First-principles data

[HSE06-D3(BJ)//r2SCAN+rVV10] amorphous InGaZnO4 with 6.9 OH per 100 Å² of surface, reaction O-H* + Hf(NMe2)4 → O-Hf(NMe2)3* + HNMe2 (Hf(NMe2)4 = tetrakis(dimethylamido)hafnium), 1.16 nm² cell (remark: r2SCAN+rVV10 missed its lab check on barriers; a lower path may exist; one patch of a glass that a learned potential made; the slab has a lower form): transition-state energy (relative to the separated reactants) = -1.96 eV
[RPBE] Σ33 [11-2](714) symmetrical tilt grain boundary in face-centered cubic aluminum (remark: the same calculation in r2SCAN missed its lab check): grain boundary energy = 0.501 J/m²
[DD-PBE0 on HSE06 geometries] Si, substitutional carbon complexed with substitutional gold, charge -1, spin 1, about C3v symmetry, nucleus: Au with 1 C at 2.26 Å and 3 Si at 2.46 to 2.47 Å, part of the defect and with the most spin: net spin on the atom (in its Voronoi cell) = 0.358 electrons
[ωB97M-V without VV10//ωB97X-D3(BJ)] gaseous CHClBrI, name: bromochloroiodomethane (remark: not checked against measurements): mean static electronic polarizability = 12.4 Å³
[r2SCAN on HSE06 geometries] monoclinic ZrO2 (P21/c, No. 14), silicon replacing zirconium, charge -1, spin 1/2, about C1 symmetry, nucleus: O with 1 Si at 1.69 Å and 2 Zr at 2.15 to 2.16 Å, 1.69 Å from the atom with the most spin (remark: in a test radical the isotropic part was over 25% off the all-electron value): isotropic ¹⁷O hyperfine coupling a = -32.1 MHz, axial ¹⁷O hyperfine coupling b (A∥ = a + 2b) = -7.88 MHz
[ωB97M-V//ωB97X-D3(BJ)] gaseous SiF(NHMe), name: fluoro(methylamido)silicon (remark: not checked against measurements): vertical ionization energy = 9.54 eV, adiabatic ionization energy = 9.11 eV
[rev-vdW-DF2//r2SCAN+rVV10] monoclinic HfO2 with 6.9 S-for-O substitutions per nm² on its originally clean (-111) facet, 1.31 nm² cell (remark: a rebuilt layer, which a real surface needn't reach): shift of the vacuum level from the unmodified surface (against the potential deep in the slab) = 0.89 eV
[r2SCAN] a-HfO2/a-In3GaZn2O8 interface with a nearby oxygen vacancy, 0.5 Å into the amorphous In3GaZn2O8 from interface 2, total charge 0, reaction: the O vacancy + H2 → 2 H on its cations (remark: one path at one site in one model; may include a change elsewhere in the stack; a lower spin state wasn't relaxed; not checked against measurements): reverse barrier = 1.08 eV
[r2SCAN] amorphous In-Ga-Zn-O (In:Ga:Zn = 1:1:2), O atom (bonded to 1 In, 2 Ga and 1 Zn; 3.92 Å from the defect) at an O vacancy holding one H (charge -1; as H on metal; the missing O was bonded to 2 In and 2 Zn; nearest metals In at 1.7 Å, Zn at 1.9 Å, Zn at 2.0 Å, Zn at 2.6 Å and Zn at 3.3 Å) (remark: not checked against measurements; a learned potential made the glass; it may ionize in a larger cell; metals trap two of the electrons, and in HSE06 such forms are almost never as stable as charge +1; includes a lasting rearrangement of the glass; without the cell's charged background, about 0.2 eV higher per unit of positive charge; with the core hole its sign may differ): initial-state O 1s binding-energy shift (relative to its element's mean in the defect-free film) = 0.59 eV, initial-state O 1s binding-energy shift (relative to the same atom without the defect) = 0.06 eV
[r2SCAN ΔSCF on r2SCAN+rVV10 geometries] hydroxylated w-ZnO(0001) with a bridging OH coverage of 5.6 nm⁻², surface O atom (bonded to Zn, and to Si of the adsorbate; 0.1 Å above the adsorbate-free surface's top heavy atom) beside the adsorbed product of the step O-H* + SiMe3(NMe2) → O-SiMe3* + HNMe2, coverage 0.92 per nm² (remark: its lab check passed, but had no case like this; the slab has an unscreened polarization field; the product may have lower forms): final-state (screening) part of the O 1s shift (relative to the substrate's own line) = 0.53 eV
[B2GP-PLYP-D3(BJ)//ωB97X-D3(BJ)] gas-phase dissociation SiF4(NHMe2) → SiF4 + HNMe2 (remark: not checked against measurements): bond dissociation energy at 0 K = 0.50 eV
[rev-vdW-DF2] AlClF on Al/Ni-terminated NiAl(110): shortest bond from adsorbate Al to surface Ni = 2.42 Å, shortest bond from adsorbate Al to surface Al = 2.73 Å, shortest bond from adsorbate F to surface Al = 1.95 Å, Al-Cl bond length within the adsorbate = 2.10 Å, Al-F bond length within the adsorbate = 1.80 Å